Computed values

Q: What does GGA-PBEsol give for SrBeSbH [P3m1] (under uniaxial strain of +1.5% in the [0001] direction)?
A: The ΔE vs. the undeformed cell is 0.870 meV per atom and the stress along the uniaxial loading direction (positive for tension) is 1.042 GPa.

Task: estimate the r2SCAN meta-GGA result for InAl2NP2 [Imm2] (under biaxial strain of -1.5% in the (001) plane).
Answer: ΔE vs. the undeformed cell 3.782 meV per atom and average in-plane stress (tensile positive) -2.195 GPa

Q: What does GGA-PBEsol give for ordered Hg0.4Zn0.6Se0.8Te0.2 [R3m] (under biaxial strain of -1% in the (0001) plane)?
A: The ΔE vs. the undeformed cell is 1.563 meV per atom and the average in-plane stress (tensile positive) is -0.955 GPa.

Q: What does PET-OMAD-S (machine-learned potential) give for Ga2AlBN4 [P-42m] (under biaxial strain of -0.75% in the (001) plane)?
A: The ΔE vs. the undeformed cell is 1.201 meV per atom and the average in-plane stress (tensile positive) is -2.675 GPa.

Q: What does GFN1-xTB (tight binding) give for ordered Si0.5Sn0.25Ge0.25 [Cc] (under uniaxial strain of -1% in the [001] direction)?
A: The ΔE vs. the undeformed cell is 0.716 meV per atom and the stress along the uniaxial loading direction (positive for tension) is -0.940 GPa.

Task: estimate the r2SCAN meta-GGA result for Al2CO [P-4m2] (under biaxial strain of +2% in the (001) plane).
Answer: ΔE vs. the undeformed cell 6.576 meV per atom and average in-plane stress (tensile positive) 4.746 GPa

Task: estimate the r2SCAN meta-GGA result for zinc-blende GaAs [F-43m] (+6.75% shear strain between [001] and [110]).
Answer: ΔE vs. the undeformed cell 19.50 meV per atom and shear stress σs 4.061 GPa

Task: estimate the GGA-PBEsol result for NaAg4Br5 [I4/mmm] (under biaxial strain of -0.8% in the (001) plane).
Answer: ΔE vs. the undeformed cell 0.701 meV per atom and average in-plane stress (tensile positive) -0.610 GPa